| compound | case | theory | peak restoring force on N [eV/Å] | displacement of N along the outward surface normal at the maximum restoring force [angstrom] | angle between the flight direction and the surface normal as the N comes clear [deg] | E∥ of N as it clears the surface [eV] | substrate kinetic energy as the nitrogen atom escapes from the surface [eV] | maximum slab-atom displacement d_max as the N clears the surface [angstrom] |
|---|---|---|---|---|---|---|---|---|
| initially bare cubic TaN(100), then modified (added O: 5.2 per nm²) | recoil ejection of N from the surface, kick along the outward normal to the N atom, which has 3 N-Ta bonds to the surface and lies 0.81 Å below the highest atom, 0.77 nm² cell at 0 K, one trajectory after a recoil of 10.39 eV | r2SCAN molecular dynamics | 5.77 | 0.98 | 46 | 0.79 | 0.36 | 0.28 |